DFT results

Within PET-OMAD-S (machine-learned potential), ordered Cu2ZnGeS2Te1.5Se0.5 (P1) is found to have a mean atomic volume of 21.4 Å³/atom.
Within PBEsol+D3(BJ), a sodium-on-magnesium substitution (Na_Mg) (site 1 of 2) in cesium magnesium hydride (CsMgH3) (R-3m) (with 16.7% sodium) is found to have a theoretical widest band gap in the vicinity of the Fermi level of 2.421 eV and a theoretical gap between the highest occupied and lowest unoccupied levels of 0.000 eV.